DFT results

Q: What does r2SCAN meta-GGA give for S at the asymmetric 60° grain boundary (-9 3 4)/(-5 -1 20) in C11b MoSi2 (lowest-energy decoration found, 3.32 solute atoms per nm²) (remark: not checked against measurements; the solute changed the boundary's structure; a lower structure may exist)?
A: The average segregation energy per solute atom relative to the most stable site in bulk MoSi2 (negative if bound) is -6.75 eV.